With r2SCAN+rVV10 shifted to the HSE06 gap, we obtain for MnGa2Se4 (space group No. 111) a long-wavelength index of refraction of 2.55, an electronic dielectric constant of 6.49, a real refractive index (589 nm) of 2.77, a double refraction at long wavelengths of 0.047, a birefringence (λ = 589 nm) of 0.064 and a threshold energy for direct absorption of 1 per micrometer of 2.01 eV.

Calculations on ZrAuGa (space group No. 216) with r2SCAN shifted to the HSE06 gap yield a long-wavelength index of refraction of 4.38, an electronic dielectric constant of 19.2, a real refractive index (589 nm) of 5.60, a threshold energy for direct absorption of 1 per micrometer of 1.02 eV, a calculated onset energy in excess of the band gap E_g of 0.11 eV and a threshold energy for direct absorption of 10 per micrometer of 1.42 eV.

Calculations on HgTc2O8 (space group No. 164) with r2SCAN+rVV10 shifted to the HSE06 gap yield a long-wavelength index of refraction of 2.17, an electronic dielectric constant of 4.73, a real refractive index (589 nm) of 2.26, a double refraction at long wavelengths of 0.053, a birefringence (λ = 589 nm) of 0.060 and an Abbe number (ν_d) of 20.

Calculations on Li4SrBr6 (space group No. 63) with r2SCAN shifted to the HSE06 gap yield a long-wavelength index of refraction of 1.81, an electronic dielectric constant of 3.27, a real refractive index (589 nm) of 1.84, a double refraction at long wavelengths of 0.012, a birefringence (λ = 589 nm) of 0.013 and an Abbe number (ν_d) of 38.

With r2SCAN+rVV10 shifted to the HSE06 gap, we obtain for C12H19NO3 (space group No. 1) a long-wavelength index of refraction of 1.63, an electronic dielectric constant of 2.67, a real refractive index (589 nm) of 1.66, a double refraction at long wavelengths of 0.082, a birefringence (λ = 589 nm) of 0.094 and an Abbe number (ν_d) of 37.

Calculations on Ag(BF4)3 (space group R3c) with r2SCAN shifted to the HSE06 gap yield a long-wavelength index of refraction of 1.78, an electronic dielectric constant of 3.16, a real refractive index (589 nm) of 2.30, a double refraction at long wavelengths of 0.036, a birefringence (λ = 589 nm) of 0.209 and a threshold energy for direct absorption of 1 per micrometer of 1.69 eV.

With r2SCAN+rVV10 shifted to the HSE06 gap, we obtain for CCl2F2 (space group No. 43) a long-wavelength index of refraction of 1.55, an electronic dielectric constant of 2.40, a real refractive index (589 nm) of 1.56, a double refraction at long wavelengths of 0.107, a birefringence (λ = 589 nm) of 0.114 and an Abbe number (ν_d) of 66.

With r2SCAN+U shifted to the HSE06 gap, we obtain for TlVW2O8 (space group No. 164) a long-wavelength index of refraction of 1.90, an electronic dielectric constant of 3.63, a real refractive index (589 nm) of 1.95, a double refraction at long wavelengths of 0.019, a birefringence (λ = 589 nm) of 0.015 and an Abbe number (ν_d) of 28.

Calculations on LiTl3Pu2S6 (space group No. 12) with r2SCAN+rVV10 shifted to the HSE06 gap yield a long-wavelength index of refraction of 2.85, an electronic dielectric constant of 8.10, a real refractive index (589 nm) of 3.29, a double refraction at long wavelengths of 0.147, a birefringence (λ = 589 nm) of 0.357 and a threshold energy for direct absorption of 1 per micrometer of 1.55 eV.

Calculations on K2Al2Sb3 (space group No. 14) with r2SCAN+rVV10 shifted to the HSE06 gap yield a long-wavelength index of refraction of 2.93, an electronic dielectric constant of 8.57, a real refractive index (589 nm) of 3.45, a double refraction at long wavelengths of 0.327, a birefringence (λ = 589 nm) of 0.592 and a threshold energy for direct absorption of 1 per micrometer of 1.76 eV.

With r2SCAN+rVV10 shifted to the HSE06 gap, we obtain for tetragonal perovskite CsSrCl3 a long-wavelength index of refraction of 1.62, an electronic dielectric constant of 2.62, a real refractive index (589 nm) of 1.64, a double refraction at long wavelengths of 0.007, a birefringence (λ = 589 nm) of 0.008 and an Abbe number (ν_d) of 48.

With r2SCAN+rVV10 shifted to the HSE06 gap, we obtain for Cs2Rb2CdSb2 (space group R-3m) a long-wavelength index of refraction of 2.36, an electronic dielectric constant of 5.59, a real refractive index (589 nm) of 3.18, a double refraction at long wavelengths of 0.574, a birefringence (λ = 589 nm) of 1.344 and a threshold energy for direct absorption of 1 per micrometer of 2.01 eV.

With r2SCAN+rVV10 shifted to the HSE06 gap, we obtain for CsMnSe2 (space group No. 71) a long-wavelength index of refraction of 3.07, an electronic dielectric constant of 9.45, a real refractive index (589 nm) of 1.92, a double refraction at long wavelengths of 1.229, a birefringence (λ = 589 nm) of 0.718 and a threshold energy for direct absorption of 1 per micrometer of 0.59 eV.

Calculations on NaYP4O12 (space group No. 14) with r2SCAN shifted to the HSE06 gap yield a long-wavelength index of refraction of 1.60, an electronic dielectric constant of 2.55, a real refractive index (589 nm) of 1.61, a double refraction at long wavelengths of 0.030, a birefringence (λ = 589 nm) of 0.031 and an Abbe number (ν_d) of 79.

Calculations on C7H6O3S (space group No. 14) with r2SCAN+rVV10 shifted to the HSE06 gap yield a long-wavelength index of refraction of 1.86, an electronic dielectric constant of 3.48, a real refractive index (589 nm) of 1.95, a double refraction at long wavelengths of 0.408, a birefringence (λ = 589 nm) of 0.482 and an Abbe number (ν_d) of 11.

With r2SCAN+rVV10 shifted to the HSE06 gap, we obtain for B2TeO5 (space group No. 15) a long-wavelength index of refraction of 1.75, an electronic dielectric constant of 3.08, a real refractive index (589 nm) of 1.78, a double refraction at long wavelengths of 0.083, a birefringence (λ = 589 nm) of 0.087 and an Abbe number (ν_d) of 38.

With r2SCAN+U shifted to the HSE06 gap, we obtain for Ba2TbWO6 (space group C2/m) a long-wavelength index of refraction of 2.19, an electronic dielectric constant of 4.79, a real refractive index (589 nm) of 2.30, a double refraction at long wavelengths of 0.017, a birefringence (λ = 589 nm) of 0.090 and a threshold energy for direct absorption of 1 per micrometer of 2.57 eV.

With r2SCAN+rVV10 shifted to the HSE06 gap, we obtain for ZrSnSeS3 (space group No. 31) a long-wavelength index of refraction of 2.93, an electronic dielectric constant of 8.60, a real refractive index (589 nm) of 3.34, a double refraction at long wavelengths of 0.413, a birefringence (λ = 589 nm) of 0.771 and a threshold energy for direct absorption of 1 per micrometer of 1.50 eV.

With r2SCAN shifted to the HSE06 gap+SOC, we obtain for CsLiPb2Br6 (space group No. 146) a long-wavelength index of refraction of 2.11, an electronic dielectric constant of 4.44, a real refractive index (589 nm) of 2.30, a double refraction at long wavelengths of 0.025, a birefringence (λ = 589 nm) of 0.045 and a threshold energy for direct absorption of 1 per micrometer of 2.41 eV.

With r2SCAN+rVV10 shifted to the HSE06 gap, we obtain for Tl2PbAuBr6 (space group No. 2) a long-wavelength index of refraction of 3.29, an electronic dielectric constant of 10.8, a real refractive index (589 nm) of 2.06, a double refraction at long wavelengths of 2.239, a birefringence (λ = 589 nm) of 1.290 and a threshold energy for direct absorption of 1 per micrometer of 0.97 eV.

With r2SCAN+U shifted to the HSE06 gap, we obtain for Pb2CoPoO6 (space group No. 2) a long-wavelength index of refraction of 2.69, an electronic dielectric constant of 7.25, a real refractive index (589 nm) of 3.27, a double refraction at long wavelengths of 0.119, a birefringence (λ = 589 nm) of 0.165 and a threshold energy for direct absorption of 1 per micrometer of 1.46 eV.

With r2SCAN shifted to the HSE06 gap, we obtain for Ca2ScNbO6 (space group P21/c) a long-wavelength index of refraction of 2.06, an electronic dielectric constant of 4.26, a real refractive index (589 nm) of 2.11, a double refraction at long wavelengths of 0.015, a birefringence (λ = 589 nm) of 0.016 and an Abbe number (ν_d) of 29.

Calculations on Li3CuF7 (space group No. 8) with r2SCAN shifted to the HSE06 gap yield a long-wavelength index of refraction of 2.52, an electronic dielectric constant of 6.33, a real refractive index (589 nm) of 1.70, a double refraction at long wavelengths of 1.385, a birefringence (λ = 589 nm) of 0.440 and a threshold energy for direct absorption of 1 per micrometer of 0.99 eV.

Calculations on PbTiO3 (space group No. 148) with r2SCAN shifted to the HSE06 gap+SOC yield a long-wavelength index of refraction of 2.21, an electronic dielectric constant of 4.86, a real refractive index (589 nm) of 2.30, a double refraction at long wavelengths of 0.088, a birefringence (λ = 589 nm) of 0.098 and an Abbe number (ν_d) of 16. In the lab, PbTiO3 (P4mm) shows a refractive index of 2.668 (ceramic, at 633 nm) and an electronic permittivity of 7 (300 K).